DFT results

## anatase TiO<sub>2</sub> (No. 141), Hf<sub>i</sub> center, at the global minimum of its migration energy profile
DFT-HSE06 results
remark: not checked against measurements
relaxation volume (charge +4, Fermi level at the valence band top): 25.8 Å³
relaxation volume (charge +4, Fermi level at the conduction band bottom): 25.0 Å³